First-principles data

- MnRhAs (space group P21/c): r2SCAN meta-GGA minimum rhodium–arsenic bond distance d_min 2.47 Å, minimum manganese–arsenic bond distance d_min 2.53 Å
- scheelite-type TcCsO4: r2SCAN meta-GGA minimum technetium–oxygen bond distance d_min 1.71 Å, minimum cesium–oxygen bond distance d_min 3.11 Å
- InPtRuZr (space group F-43m): r2SCAN meta-GGA minimum ruthenium–indium bond distance d_min 2.83 Å, minimum zirconium–platinum bond distance d_min 2.83 Å, minimum zirconium–ruthenium bond distance d_min 2.83 Å
- IrFe3La2Ge4 (space group P-4m2): r2SCAN meta-GGA minimum iron–germanium bond distance d_min 2.45 Å, minimum iridium–germanium bond distance d_min 2.47 Å, minimum lanthanum–germanium bond distance d_min 3.24 Å
- AlNbVO6 (space group P42nm): r2SCAN+U minimum aluminum–oxygen bond distance d_min 1.89 Å, minimum vanadium–oxygen bond distance d_min 1.91 Å, minimum niobium–oxygen bond distance d_min 1.93 Å
- Sn2SeI2 (space group R-3m): r2SCAN+rVV10 minimum tin–selenium bond distance d_min 3.02 Å, minimum tin–iodine bond distance d_min 3.17 Å
- PuAgKS3 (space group P2_1/m): r2SCAN+rVV10 minimum silver–sulfur bond distance d_min 2.50 Å, minimum plutonium–sulfur bond distance d_min 2.65 Å, minimum potassium–sulfur bond distance d_min 3.24 Å
- ZnCdTl2F6 (space group P4/mmm): r2SCAN meta-GGA minimum zinc–fluorine bond distance d_min 1.94 Å, minimum cadmium–fluorine bond distance d_min 2.15 Å, minimum thallium–fluorine bond distance d_min 2.94 Å